Calculated properties

tetragonal ordered In0.75Al0.25P (P-4m2, No. 115)
functional: DFT-PBEsol
volume per atom: 24 Å³/atom

rhombohedral ordered CdSe0.5Te0.5 (R3m, No. 160)
functional: PET-MAD-S 1.6+D3(BJ) (machine-learned potential)
volume per atom: 31 Å³/atom

rhombohedral SrPbCl4 (R-3m, No. 166)
functional: DFT (LDA)
wavenumber of the lowest-lying optical phonon at the Brillouin zone centre (negative if imaginary): 50.60 cm^-1

tetragonal CuCrF4 (I41md, No. 109)
functional: PBE+U
largest atomic spin magnetic moment: 3.210 Bohr magnetons

rhombohedral bismuth sulfide (R-3m, No. 166), in the Bi2Se3 lattice
functional: PBE+D3(BJ)
remark: doubtful
direction-averaged hole mass m_h (harmonic mean): 0.722 m_0

silver
functional: DFT-r2SCAN
remark: doubtful
mean density of states in a window of roughly ±0.2 eV centred on E_F: 0.258 states/eV per atom

tetragonal lanthanum aluminate (I4/mcm, No. 140)
functional: DFT-PBEsol
computed lowest direct bandgap: 3.571 eV
observed: LaAlO3 (perovskite, R-3c): band gap 5.6 eV

monoclinic TiSi2O6 (C2, No. 5), -1.5% equibiaxial strain in (001)
functional: DFT-PBE
volume per atom: 15 Å³/atom

monoclinic Ta5CrC3Si3 (Cm, No. 8)
functional: DFT-PBE
computed energy gap: 0.0 eV

2H delafossite AlCuO2, 3 GPa
functional: LDA (VWN)
electron band mass: 0.67 m_0

HfGeSi2O8 (P2/m)
functional: WC
direction-averaged hole mass m_h (harmonic mean): 1.554 m_0

monoclinic sodium hydroxide
functional: DFT-PBEsol
wavenumber of the lowest-lying optical phonon at the Brillouin zone centre (negative if imaginary): -372.0 cm^-1
mean high-frequency relative permittivity: 2.437
static refractive index n(0) averaged over directions: 1.561
observed: NaOH (orthorhombic, Cmcm): refractive index 1.457 (at 589 nm, least principal value)